Simulation summary

* wurtzite AlN (No. 186), Li substituting for Al (Li_Al), charge 0, spin 1, about Cs symmetry, nucleus: Al with 4 N at 1.87 to 1.91 Å, 1.89 Å from the atom with the most spin, mean of 2 alike: DD-PBE0 on HSE06 geometries (remark: the isotropic part lacks core polarization) ²⁷Al Fermi contact coupling A_iso -13.0 MHz, axial part b of the aluminum-27 hyperfine interaction (A∥ = A_iso + 2b) 0.53 MHz